Computed values

| Crystal | Space group | Method | Result |
|---|---|---|---|
| Na₃InF₆ | R3̄, #148 | r2SCAN meta-GGA | ΔH_f -2.94 eV atom⁻¹ |
| Ti2NiGe2 | C2/m | r2SCAN meta-GGA | Bader partial charge averaged over Ti sites 1.34 e; Bader partial charge averaged over Ni sites -0.75 e; Bader partial charge averaged over Ge sites -0.96 e |